Simulation summary

Na5InO4 in Pmmn
functional: HSE06
theoretical Eg^dir: 3.33 eV
theoretical band-gap energy (incl. SOC): 3.32 eV

Sn3WSe5 in Pc
functional: HSE06+D3
theoretical Eg^dir: 1.16 eV
theoretical band-gap energy (incl. SOC): 0.95 eV
mass per unit volume: 7.31 g/cc
ΔE vs. competing phases: 41 meV per atom

B6O in R-3m
functional: HSE06
theoretical Eg^dir: 2.80 eV

barium tetragermanate in P321
functional: HSE06
theoretical Eg^dir: 5.20 eV
theoretical band-gap energy (incl. SOC): 5.20 eV